When CeMg2Ag4 [No. 139] is calculated with r²SCAN, the mean Ce Bader volume is 22.2 Å3, the mean Mg Bader volume is 6.9 Å3 and the mean Ag Bader volume is 26.9 Å3.
We ran r²SCAN on Ce6Ni6P17 [I-43m] and found that its mean Ce Bader volume is 20.4 Å3, its mean Ni Bader volume is 13.3 Å3 and its mean P Bader volume is 18.4 Å3.
We ran r2SCAN+rVV10 on K2CaNpSe4 [P2/m] and found that its mean K Bader volume is 21.5 Å3, its mean Ca Bader volume is 13.9 Å3, its mean Np Bader volume is 20.6 Å3 and its mean Se Bader volume is 39.2 Å3.
We ran r²SCAN on CaLa5 [No. 189] and found that its mean Ca Bader volume is 19.0 Å3 and its mean La Bader volume is 42.6 Å3.